crystal, symmetry, system, functional, remark, result
Ga3AlAs4, Amm2, -, GGA-PBEsol, -, mean electron mass 0.04 m_e
thallium(I) oxide (Tl2O), -, "isolated sheet, 2L, parallel orientation, Tl eclipsing Tl", GGA-PBEsol, -, electron affinity 4.29 eV
FeCoNi, Pmm2, 1:1 superlattice, GGA-PBE, -, volume 11.1 Å³/atom
CsCl-type CrFe, -, 1:1 superlattice, GGA-PBEsol, -, volume 10.8 Å³/atom
ScBiSe2Te, -, sheet, MS2, -, calculated band gap 0.86 eV
Bi2SeTe2, -, isolated sheet, HSE06, -, electron affinity 4.35 eV
Ta2SiS2, -, isolated sheet, rev-vdW-DF2, doubtful: it includes the strain energy of another functional's geometry, energy of formation -0.61 eV/atom
InGaS2, -, "isolated sheet, bilayer, parallel stacking, S above a hollow site", LDA, -, calculated smallest direct gap 1.323 eV
AsSbSe2Te, -, "isolated sheet, 2L, parallel orientation, Se eclipsing Se", HSE03, doubtful, ionization energy 5.48 eV
Ta4MoWCo2, P4/mmm, 1:1 superlattice, PET-OMat-S (machine-learned potential), -, volume 15.8 Å³/atom
InGa3As2SbP, Pm, 1:1 superlattice, GGA-PBE, doubtful: it includes the strain energy of another functional's geometry, energy of formation -0.22 eV/atom
TaAlAg2, Pccm, 2:2 superlattice, GGA-PBE, -, density of states within about 0.4 eV of the Fermi level 0.507 states/eV per atom
FePdNi2, P4/mmm, -, WC, -, net moment 1.16 μB/atom
GaInNAs, P3m1, -, GGA-PBE, -, density of states within about 0.4 eV of the Fermi level 0.316 states/eV per atom
InS, -, "sheet, two layers, parallel, S over In", PBE+D3(BJ), -, binding energy of the two layers 0.289 J/m²
MoS2, -, sheet, PBE+D3(BJ), -, electron affinity 4.16 eV